DFT (r2SCAN) predicts that GaSb (F-43m) at 6.25% Se occupancy of the Sb site (1.1×10²¹ Se atoms per cm³) (non-SOC calculation, ordered array of charge-neutral dopants, undoped r2SCAN+rVV10 cell parameters) (remark: the same calculation in HSE06 missed its lab check; the mass is rough, as the band is strongly mixed; the sampled k-points may miss some valleys) has a m*e,opt of 0.221 mₑ and an ωp (unscreened) of 2.62 eV.
optB88-vdW//rev-vdW-DF2 gives the reaction CHCHCH* → C2H2* + CH* on Al-terminated NiAl(100) (remark: the same calculation in rev-vdW-DF2 missed its lab check; a much lower path may exist) an activation energy from the adsorbed reactant of 2.02 eV.
HISS gives the O-site F dopant in a-In2O3 (at an O position whose bonds to In were 2.12, 2.13, 2.26 and 2.36 Å long before the defect was created) (remark: a learned potential made the glass; not checked against measurements; one site in one model) a Fermi level, counted upwards from the conduction band minimum, at which the ion takes two electrons and parts into a neutral O vacancy and a distant ion (charge +1) of 0.31 eV.
RPBE//r²SCAN+rVV10 gives the reaction Sn* + 2 GaCl3(g) → [2 Ga in Sn's place, with 2 Cl adsorbed]* + SnCl4(g) at a top Sn atom (originally bonded to 5 O) on clean rutile SnO2(110) surface (periodic surface cell, 1.29 nm² in area) (remark: not checked against measurements; sensitive to the slab's thickness; the new atom lies far from the old one's site) a calculated reaction energy of the conversion reaction of -1.71 eV.
DFT (r2SCAN) gives a Cu atom occupying a Zr lattice site in zircon (ZrSiO4) (remark: the spin is unsure) an unpaired electron number in the q = +1 state of 2, an unpaired electron number in the q = 0 state of 3, an unpaired electron number in the q = -1 state of 2, an unpaired electron number in the q = -2 state of 1, an unpaired electron number in the q = -3 state of 0.0 and an on-site magnetic moment of Cu in the +1 charge state, integrated over the PAW sphere of 0.99 μB.
r²SCAN+rVV10 predicts that one chlorine atom on free-standing monolayer hexagonal BN with a four-atom pore made by removing one B and its three neighbours (translocation transition state) (remark: bonds of the sheet break open) has a distance from the midplane of the sheet of 0.00 Å, a QTAIM charge of Cl of -0.75 e, a m_Cl within the PAW augmentation sphere of 0.00 μB, a closest Cl···B contact distance between guest and sheet of 1.80 Å, a greatest distance by which a membrane atom is displaced of 0.43 Å and a substrate deformation energy of 2.42 eV.
TASK gives an O vacancy near the interface of orthorhombic HfO2(100) on amorphous Al2O3 (2.1 Å deep on the o-HfO2 side of interface 2, site bound to 3 Hf) (remark: one site in one model; a metastable level in HSE06; the same calculation in HSE06 missed its lab check) a CTL (0/-1) relative to the o-HfO2 VBM of 5.01 eV and a CTL (-1/-2) relative to the o-HfO2 VBM of 4.81 eV.
rev-vdW-DF2 predicts that Ir(hfac)(CO)2 adsorbed on Ir(211) precovered with 1.1 hfac per nm² (1.82 nm² cell, hfac: hexafluoroacetylacetonate) (remark: this method missed its lab check on clean surfaces) has an adsorption energy ΔE_ads (exothermic negative) of -3.93 eV.
BEEF-vdW on rev-vdW-DF2 geometries predicts that an ordered monolayer of the alcohol C4H10O (R-OH → RO* + ½ H2, R = butyl) on clean Cu(100) single-crystal surface (Γ = 5.26 molecules nm⁻², 2/cell) (remark: this kind of calculation missed its lab check; such changes were mostly too negative) has a ΔWF upon coating of -1.13 eV.
r²SCAN+rVV10 on r²SCAN geometries gives the recoil ejection of SiBr from the surface of slab of Si(100)-(2×1) with each dimer atom capped by one H and 5.1 caps per nm² subsequently exchanged for Br (surface-normal impulse toward the vacuum on all of SiBr, linked to the slab by 3 Si–Si bonds, its Si located 2.08 Å below the uppermost atom, 1.18 nm² cell at 0 K) (remark: the same calculation in r2SCAN missed its lab check on differences between elements' cohesive energies) an energy required to fully detach neutral SiBr without re-optimisation of either fragment of 6.52 eV.
r²SCAN+rVV10 with HSE06 band edges predicts that a Se atom occupying an O lattice site in orthorhombic molybdenum trioxide (Wyckoff position 4c, coordinated by 1 Mo at an average distance of 1.67 Å, most favourable growth conditions, Δμ_Se = 0 eV and Δμ_O = -1.59 eV relative to the elemental phases) (remark: the defect may not keep this charge in a larger cell; not checked against measurements) has a formation energy at the VBM for charge state -1 of 5.11 eV.
RPBE predicts that Cu diffusion along the coincidence interface of Al(111) with Ti-terminated TiN(111) (matched at 13:12 surface cells, rotated by 16.1°, TiN strained by -1.7% and -1.7%) (remark: the same calculation in r2SCAN missed its lab check; an idealized interface) has an activation energy Q for diffusion parallel to [-101], incl. any defect formation of 0.99 eV, an activation energy Q for diffusion parallel to [1-21], incl. any defect formation of 0.99 eV, a change in diffusion activation energy from bulk to boundary (direction of lowest activation energy) of -0.15 eV and an activation energy of the triple product sδD_gb minus that of bulk diffusion (easiest direction) of -0.28 eV.
DFT (r2SCAN) predicts that cubic BN (F-43m) doped with Ge on 6.25% of the B sites (5.3×10²¹ cm⁻³) (ordered neutral dopants, r2SCAN lattice parameters of the pristine host, site symmetry -43m) (remark: not checked against measurements) has a ⟨dNN⟩ around Ge of 1.761 Å, a displacement of the Ge atom from its ideal lattice site of 0.00 Å and an average first-nearest-neighbor (1NN) distance at the host site prior to substitution of 1.563 Å.
harmonic transition-state theory on optB88-vdW//rev-vdW-DF2 gives the CH2C(CH)CH2* → CH2C(C)CH2* + H* step on the (001) face of Al/Cu-terminated η2-CuAl, indexed with b < c < a (remark: the same calculation in rev-vdW-DF2 missed its lab check on barriers) a log10 kf(200 °C) in s⁻¹ of -1.7, a log10 kf(300 °C) in s⁻¹ of 1.0, a log10 kf(400 °C) in s⁻¹ of 2.8 and a base-10 logarithm of the per-site reverse rate constant in s⁻¹ at 300 °C and unit coverages of 4.9.
r²SCAN on PBEsol geometries predicts that randomly placed Cu atoms on Ta sites in TaC (Fm-3m) (12.0 per 100 lattice sites, or 24% of the Ta sites) (remark: not fully relaxed) has a density of states at the Fermi level of 0.35 states/(eV atom).
HISS predicts that a Ga dangling bond (backed by three N) near the interface of SiO2 on the polar faces of Al0.25Ga0.75N (0.6 Å into the Al0.25Ga0.75N from interface 1, the metal face, (0001), of Al0.25Ga0.75N against SiO2, total charge 0, reaction: Ga-H + H′2 → Ga-H′ + HH′) (remark: one path at one site in one model; not checked against measurements) has an energy difference between final and initial states, E_f − Ei of 0.00 eV.
HSE06 ΔSCF on r²SCAN+rVV10 geometries predicts that an N atom (in C9H17N2Zr; bonded to 2 C and Zr; N-C 1.44 Å, N-Zr 2.08 Å) of the adsorbed product of the step O-H* + ZrCp(NMe2)3 → O-Zr(C5H5)(NMe2)2* + HNMe2 on hydroxylated monoclinic HfO2(-111), with 2.3 terminal OH, 2.3 bridging OH and 2.3 H2O per nm² (coverage 0.76 per nm²) (remark: its lab check passed, but had no case like this; the product may have lower forms) has an EB(N 1s) (adsorbate-free surface E_vac = 0, calibrated to one experimental line) of 402.29 eV.
PBEsol on HSE06 geometries gives an O vacancy (charge 0; 0.9 Å into the Ge from the interface; nearest its centre are Ge at 1.4 Å, Ge at 1.6 Å and O at 2.2 Å) in a stack of GeO2/Ge(001) (remark: atoms' shifts narrowly missed their lab check; one small model of the interface) an initial-state shift in the 2p binding energy of one germanium atom caused by the defect centered 4.2 Å away of 0.05 eV and an initial-state shift in the 2p binding energy of one germanium atom caused by the defect centered 4.3 Å away of 0.01 eV.
DFT (r2SCAN) gives a neutral N vacancy in VN (P-6m2) (remark: not checked against measurements; may not be converged with the cell's size) a formation energy with the chemical potential set by N2 of 3.86 eV.
binary-encounter-Bethe (BEB) theory on G0W0 levels//ωB97X-D3(BJ) gives gaseous NiF(acac) (name: (acetylacetonato)fluoronickel) (remark: not checked against measurements) a peak total electron-impact ionisation cross-section of 19.0 Å² and an electron ionization (EI) cross-section peak energy of 94 eV.
DFT-LDA gives monoclinic Hf0.5Zr0.5O2, space group P21/c, doped with barium (6.25% of cation sites) and containing 3.12% compensating oxygen vacancies (in-plane lattice fixed to the polar phase's (001) plane at 0% biaxial strain, most stable orientation of this phase, one Hf15Zr15Ba2O62 special quasirandom structure) (remark: not checked against measurements) a relative energy with respect to the ferroelectric Pca2_1 film of -13.7 meV per formula unit.
HSE06//r²SCAN+rVV10 gives the reaction H(g) → H(surface) on initially bare β-Si3N4(10-10) surface at an adsorbed H coverage of 3.0 nm⁻² (periodic surface cell, 1.32 nm² in area) (remark: not checked against measurements; a rebuilt layer, which a real surface needn't reach) a mean energy of reaction for building up this coverage from zero of -3.97 eV.
HSE06 on r²SCAN geometries gives an In atom (bonded to 6 O at 2.08 to 2.54 Å) in amorphous In-Ga-Zn oxide (In:Ga:Zn = 2:3:1) (defect-free, quenched sample 7) (remark: such values missed their lab check, which had only other elements; a learned potential made the glass) a quadrupole coupling constant C_Q of ¹¹⁵In of 304 MHz.
r²SCAN on HSE06 geometries predicts that Au on Ti's site in tetragonal SrTiO3 (I4/mcm) (charge -2, spin 1/2, about C1 symmetry, nucleus: Sr with 11 O at 2.55 to 2.91 Å, 3.4 Å from the atom with the most spin) (remark: this charge is never the stable one; some of the distortion may be the host's own) has a nuclear quadrupole coupling constant of ⁸⁷Sr of -15.1 MHz and a net unpaired spin inside the atomic Voronoi polyhedron of -0.001 electrons.